DFT results

aqueous reaction between HF and the [Si(O)(OH)2(OSiH3)]⁻ anion yielding SiH3(OH) and [Si(O)F(OH)2]⁻, undissociated solutes at 1 mol L⁻¹ in pure water, no explicit solvent molecules by DLPNO-CCSD(T)/CBS//B3LYP-D4 plus ωB97M-V/SMD solvation (remark: checked against only a few measurements; the continuum hydrates HF too weakly; continuum solvation is poor at so high a charge) -> G(products) − G(reactants) at 25 °C -41.4 kJ mol⁻¹
borophosphosilicate glass with three B and two P to 14 Si (modelled as Si28B6P4O75), one Cl2 molecule, at one cell's lowest site, centred 3 Å from the nearest atom of the undisturbed glass, closest contact Cl to O 2.94 Å, at rest by r²SCAN+rVV10 (remark: the glass is a bond-switching model) -> Bader charge q_mol of the molecule 0.00 e, bond distance within the molecule 1.989 Å, greatest distance moved by any atom of the glass 0.11 Å, glass strain energy 0.03 eV
CSi (space group P63mc), (4,4) quadruple Shockley-type stacking fault on (0001), 4H, Zhdanov sequence along the outward normal of the Si face by LDA on r²SCAN geometries -> −eΔφ across the fault, going toward the cation face (φ = electrostatic potential) -0.250 eV
Si(CH3)2/Co(0001) by rev-vdW-DF2 (remark: this method missed its lab check) -> formation energy (gas-phase references: CH4, SiH4, H2) -0.54 eV
gaseous Ir(C2H4)2, name: bis(ethylene)iridium by ωB97X-D3(BJ) -> distance from central Ir to ligand C 2.118 Å, C2H4-Ir-C2H4 angle 180 degrees
β-phase Si3N4 (0001) surface functionalized with NH2 at 6.0 groups/nm² and NH at 6.0 groups/nm², etch step (*N)SiF3 + H2(g) → *NH + SiHF3(g) (H2 breaking the last Si-N back bond; once the site has reacted with 2 HF; the site also has a dative bond), lateral cell size: 1.50 nm² by HSE06-D3(BJ)//r²SCAN+rVV10 with a ωB97M-V cluster correction (remark: r2SCAN+rVV10 missed its lab check on barriers; the reference surface relaxed to a lower form) -> E_a (from the adsorbed state) 2.05 eV, ΔE‡ measured from the separated reactants 1.97 eV, E_a,rev (from adsorbed products) 1.81 eV
GaInO4Zn (space group P2/m), N_O, cation-ordered structure, O site coordinated by 2 Ga + 2 Zn (mean distance 1.99 Å), total magnetic moment 2 μB for q = +3 and 1 μB for q = +2 by DD-r²SCAN (remark: one charge is never the lowest (negative U); the spin is unsure; an unsure charge correction; such values missed their lab check) -> photon energy of vertical emission on electron capture at charge +3, if radiative 0.71 eV, E_opt (vertical), electron photoionization to the conduction band from charge +2 3.89 eV, E_em for hole capture at q = +2 (vertical, if radiative) 0.20 eV, vertical photoionization energy for hole emission from charge state +3 3.37 eV
gas-phase reaction MoO2HBr → MoO2 + HBr by PBE0-D3(BJ) (remark: not checked against measurements) -> reaction enthalpy at 298 K 307.9 kJ mol⁻¹, reaction entropy at 298 K and 1 bar 148 J/(mol K)
Si-I, Ru_i, charge -1, spin 1/2, about D2d symmetry, nucleus: Si with 4 Si at 2.35 to 2.36 Å, 4.51 Å from the atom with the most spin, mean of 8 alike by HSE06 (remark: the isotropic part lacks core polarization) -> smallest-magnitude principal value of the ²⁹Si hyperfine tensor -15.8 MHz, ²⁹Si A-tensor principal component of second-largest magnitude -16.6 MHz, largest-magnitude principal value of the ²⁹Si hyperfine tensor -20.4 MHz
O_i in W(001)/o-Hf0.5Zr0.5O2/W(001), electrode side of interface 1, 2.9 Å from the interface, 7.5×10¹³ /cm² by r²SCAN (remark: one site in one model; not checked against measurements) -> formation energy at the metal gate Fermi level, chemical potential from O2 molecules -0.39 eV
ferroelectric LiO3Ta (space group R3c), Na_Li, atoms exchanged with reservoirs of the pure elements by r²SCAN with HSE06 band edges (remark: not checked against measurements) -> defect formation energy at mid-gap 0.73 eV, favored charge state for the Fermi level at the gap center 0.00 e
the gas-phase reaction HfCpCl3 + SiH3OH → Hf(OSiH3)CpCl2 + HCl, second reactant: a molecular model of a lone silanol, in its smallest model; surface modeled: silica by transition-state theory with Eckart tunneling on PW6B95-D3(BJ)//ωB97X-D3(BJ) (remark: not checked against measurements) -> base-10 logarithm of the limiting high-pressure rate constant k_∞ in cm³ molecule⁻¹ s⁻¹ at 100 °C -17.2, base-10 logarithm of the limiting high-pressure rate constant k_∞ in cm³ molecule⁻¹ s⁻¹ at 200 °C -16.8, base-10 logarithm of the limiting high-pressure rate constant k_∞ in cm³ molecule⁻¹ s⁻¹ at 300 °C -16.6, base-10 logarithm of the limiting high-pressure rate constant k_∞ in cm³ molecule⁻¹ s⁻¹ at 400 °C -16.4
clean AlN(10-10) surface with an adsorbed Rh_6 cluster, lowest-energy geometry found, no chemical reaction with the support by rev-vdW-DF2 (remark: the same calculation in r2SCAN+rVV10 missed its lab check; a larger cell may hold a lower, longer shape; the flat form isn't level) -> cluster binding energy per atom vs. separated adatoms on the surface (positive = bound) 1.02 eV, reaction energy for cluster(N) → cluster(N−1) + isolated adatom, all adsorbed 1.48 eV, E_form per atom (vs. bulk metal) 1.41 eV, cluster binding energy per atom with respect to atoms in vacuum (> 0 if bound) 4.70 eV, E_4 + E_2 − E_N (adsorbed clusters, N the total number of atoms) 1.69 eV, E_3 + E_3 − E_N (adsorbed clusters, N the total number of atoms) 1.57 eV
Er in place of Hf at the 180° domain wall on (010) in polar orthorhombic (Pca21) Hf0.5Zr0.5O2, with the tetragonal pattern reversed and the polar layers in register, which is locally Pbca, cations ordered in planes that alternate along c, charge -1, defect at (0, 0, 0) of the non-polar parent's cell, one defect per 53 Å² of wall, wall moving with oxygen crossing the cation plane by r²SCAN on r²SCAN+rVV10 geometries (remark: not checked against measurements) -> domain-wall propagation barrier in the absence of the defect, at equal wall area 0.774 eV
MoO(OH) adsorbate on the silicon-terminated (112) face of tetragonal-phase MoSi2 by rev-vdW-DF2 (remark: some starts fell apart, so it may be short-lived) -> shortest Mo–Si bond length between adsorbate and surface 2.52 Å, shortest molybdenum-molybdenum bond from adsorbate to surface 3.22 Å, shortest O–Si bond length between adsorbate and surface 1.66 Å, r_max(Mo–O), adsorbate-internal bonds 1.98 Å, internal O-H bond length of the adsorbate 0.97 Å
the gas-phase dissociative ionization e⁻ + CoCl2(NH2) → CoCl2⁺ + NH2 + 2 e⁻ by B2GP-PLYP-D3(BJ)//ωB97X-D3(BJ) (remark: not checked against measurements; an electronic state is unsure) -> E_th (thermochemical, 0 K) 11.63 eV
vacancy-compensated Ba-doped Pca2₁ ZrO2, Ba on 3.12% of cation sites and vacancies on 1.56% of O sites, (001) layer strained biaxially by 0%, random alloy modelled by a single Zr31BaO63 SQS, no domain walls, long axis as 1 and polarization direction as 3, fluorite taken as the nonpolar reference by LDA (remark: not checked against measurements) -> stiffness coefficient C11 380 GPa, stiffness coefficient C22 354 GPa, stiffness coefficient C33 349 GPa, stiffness coefficient C23 119 GPa, stiffness coefficient C13 121 GPa, stiffness coefficient C12 152 GPa
amorphous In-Ga-Zn oxide (In:Ga:Zn = 1:3:2), O atom (bonded to 1 In, 2 Ga and 1 Zn; 3.95 Å from the defect) at interstitial H (charge -1; as a hydroxyl; nearest metals Zn at 2.4 Å, In at 2.7 Å, In at 2.8 Å, Ga at 2.8 Å and Ga at 3.0 Å) by LAK on r²SCAN geometries (remark: such values missed their lab check; a learned potential made the glass; it may ionize in a larger cell; metals trap two of the electrons, and in HSE06 such forms are almost never as stable as charge +1) -> ¹⁷O C_Q -2.19 MHz
a-InGaZnO (In:Ga:Zn = 3:1:1), O atom (bonded to 3 In and 1 Zn; 3.79 Å from the defect) at interstitial H (charge +1; as a hydroxyl; nearest metals In at 2.4 Å, In at 2.5 Å, In at 2.6 Å, Ga at 3.1 Å and In at 3.1 Å) by r²SCAN (remark: such values missed their lab check; a learned potential made the glass) -> ¹⁷O C_Q 1.96 MHz, EFG tensor asymmetry 0.11
amorphous SiO2 with 4.1 OH/nm², band of the bend of OH bonded to Si (mixed with the Si-O stretch of OH bonded to Si; motion of the slab's own bonds; the 4th highest in wavenumber of 4 such; 3 modes per cell), slab model with a cell area of 1.5 nm² by r²SCAN+rVV10 (remark: not checked against measurements; one small patch, and a learned potential made the glass; less sure, as it couples to atoms that were held) -> integrated IR absorption intensity per cell, polarised along the surface normal 120 km/mol
Cl⁻ + AsBr⁺ ion-pair channel of gas-phase AsClBr under electron impact by PBE0-D3(BJ)//ωB97X-D3(BJ) (remark: not checked against measurements) -> E_th (thermochemical, 0 K) 8.44 eV
O segregated to the coincidence interface between Cu(111) and Al-terminated wurtzite AlN(0001), lowest-energy site, one solute atom per 0.72 nm², 13:9 surface unit cell match, twist angle 13.9°, AlN strain -2.2% and -2.2% by r²SCAN (remark: an idealized interface, with no sites tried inside the AlN) -> shortest O–Al interatomic distance involving the solute 1.74 Å, shortest O–Cu interatomic distance involving the solute 1.87 Å, net Bader charge of the O solute -1.37 e, V_Voronoi of the O solute 9.8 Å^3
AsSiTa (space group P4/nmm), r²SCAN geometry by HSE06 + Boltzmann transport with a constant mean free path (remark: not checked against measurements) -> transverse ordinary magnetoresistance Δρ/ρ_0 (three-axis mean, B × mean free path = 100 T·nm) 4.4 %, transverse ordinary magnetoresistance Δρ/ρ_0 (three-axis mean, B × mean free path = 1000 T·nm) 110 %, longitudinal orbital magnetoresistance Δρ/ρ at Bℓ = 100 T nm, averaged over three axes 2.1 %, longitudinal orbital magnetoresistance Δρ/ρ at Bℓ = 1000 T nm, averaged over three axes 30 %
B-substituted wurtzite Al0.67Sc0.33N (8.33% cation-site substitution), (0001) thin film, -1% epitaxial strain, one Al28Sc16B4N48 SQS supercell, lowest unconstrained path found for ferroelectric switching of 48 f.u. by GGA-PBEsol (remark: not checked against measurements) -> ΔE_sw (switching barrier) 49.7 meV per formula unit
bare α-Al2O3(0001), Br atom (bonded to Al of the surface) of reacted HBr (split into Br (on Al) and H (on O)), coverage 0.73 per nm² by r²SCAN+rVV10 (remark: other products may be lower) -> bond length between adsorbate Br and surface Al 2.28 Å, height relative to the topmost heavy atom of the surface before adsorption 2.8 Å
2H-Se2W, Zn_i by G0W0 from r²SCAN + r²SCAN+rVV10 relaxation energies (remark: a lower state may be missing; not converged with the cell's size; not checked against measurements) -> trap level E_t − E_v (+2/+1) 0.41 eV, trap level E_t − E_v (+1/0) 0.78 eV
Al in place of one Sc atom 0.2 Å below the Al/Sc-terminated Al3Sc(111) surface by r²SCAN+rVV10 on rescaled rev-vdW-DF2 geometries (remark: the same calculation in rev-vdW-DF2 missed its lab check on pure metals) -> E_sub (Al replacing Sc, solid Al and Sc as references) 1.85 eV, energy of the impurity at this site relative to the same kind of site 4.9 Å deep (negative means more stable here) -0.95 eV
alpha-AlF3 (space group R-3c), C_i, atoms exchanged with reservoirs of the pure elements by rev-vdW-DF2 with HSE06 band edges (remark: a lower state may be missing; not checked against measurements) -> defect formation energy at mid-gap 6.71 eV, favored charge state for the Fermi level at the gap center 0.00 e
initially bare Cu(100), after adsorbing 7.9 H per nm², 1.01 nm² cell by r²SCAN+rVV10 (remark: a rebuilt layer, which a real surface needn't reach) -> avg. Bader partial charge prior to modification, surface Cu binding 2 added H -0.02 e, Q_Bader (mean, after modification) of surface Cu bonded to 2 added H 0.21 e, mean Cu–Cu back-bond length before modification, for back bonds that stay intact, surface Cu bonded to 2 of the added H 2.501 Å, mean Cu–Cu back-bond length after modification, intact back bonds of surface Cu bonded to 2 added H 2.566 Å
bare Ru(0001), reaction HfCp2Cl2 → Hf(C5H5)2Cl* + Cl* (HfCp2Cl2 = dichlorobis(cyclopentadienyl)hafnium) at a full inhibitor layer of bis(dimethylamino)dimethylsilane (bound by SiMe2(NMe2)2 → SiC6H17N2* + ½ H2; 1.9 per nm²), 1.57 nm² cell by r²SCAN+rVV10 (remark: an unconfirmed saddle; its electronic state is in doubt; the inhibitors move aside, over an unknown barrier) -> q_Bader of the reacting Ru atom at the transition state 0.08 e, q_Bader of the reacting Hf atom at the transition state 1.90 e, q_Bader of the reacting Cl atom at the transition state -0.64 e
diamond-cubic Ge, O_i-O_i, lowest-energy structure taken separately for each charge by HSE06 -> relaxation volume of the defect with charge 0 22.3 Å^3, lower bound over defect orientations of the formation energy change per unit tensile biaxial strain in the (001) plane, defect charge 0 -133 meV/%, upper bound over defect orientations of the formation energy change per unit tensile biaxial strain in the (001) plane, defect charge 0 -130 meV/%, minimum ∂E_form/∂ε over orientations, uniaxial tension along [110] with lateral relaxation, charge state 0 -114 meV/%, strain sensitivity of the defect formation energy under [110] uniaxial tensile stress, signed maximum over orientations (q = 0) -16 meV/%
Hf0.5Zr0.5O2 (Pca2₁) doped with Ce at 12.5% of the cation sublattice, (001) layer strained biaxially by +2%, random alloy modelled by a single Hf14Zr14Ce4O64 SQS, no domain walls, long axis as 1 and polarization direction as 3, fluorite taken as the nonpolar reference by r²SCAN+rVV10 (remark: not checked against measurements) -> piezoelectric modulus e33 -2.34 C m⁻², piezoelectric modulus e31 -2.95 C m⁻², piezoelectric modulus e32 -1.96 C m⁻², piezoelectric modulus e15 -0.50 C m⁻², piezoelectric modulus e24 0.48 C m⁻²